## VSTe in P-6m2
r²SCAN+D3(BJ)+SOC results
magnetization M: 0.4 μB per atom

## thortveitite-type scandium pyrogermanate, +0.75% (100) biaxial strain
HSE06 results
average volume per atom: 13 Å^3/atom